rigid-ion Morse (force field) predicts that TiZrBa2O6 (Fm-3m, #225) has an elastic Debye temperature of 527.1 K.
PET-OMat-S (machine-learned potential) gives Th3YP8 (Pm, #6) an elastic Debye temperature of 344.6 K.
PET-OMAD-S (machine-learned potential) predicts that Al2In2P3Sb (Amm2, #38) has an elastic Debye temperature of 304.1 K.
LDA gives Ca4TeSe3 (Pm-3m, #221) an elastic Debye temperature of 324.8 K.
MACE-MPA-0+D3(BJ) (machine-learned potential) predicts that In2LuGaO6 (R3, #146) has an elastic Debye temperature of 435.2 K.
PBEsol gives Zn3Cd2S3Se2 (R3m, #160) an elastic Debye temperature of 254.7 K.
WC predicts that SnSi (F-43m) has an elastic Debye temperature of 316.4 K.
MACE-MPA-0 (machine-learned potential) predicts that Ni2Co3Gd (Cmmm, #65) (remark: not the ground state) has an elastic Debye temperature of 367.5 K.